Computed values

Within PBEsol, Mn2Fe5Ni in P4mm is found to have an enthalpy of formation of 0.1 eV per atom.
CoNiRhV in Pmmm was studied in PBEsol+SOC, where its density of states N(E) averaged over approximately EF ± 0.2 eV equals 0.623 states/eV per atom, its max. atomic spin moment ms equals 0.721 Bohr magnetons and its maximum magnitude of the site-projected orbital moment equals 0.035 Bohr magnetons.
Pd₉V₇ in I4/mmm was studied in PBEsol, where its cell volume per atom equals 14 Å^3/atom.
AlB2 in P6/mmm (on the lattice of MgB2) was studied in LDA, where its density of states N(E) averaged over approximately EF ± 0.2 eV equals 0.146 states/eV per atom.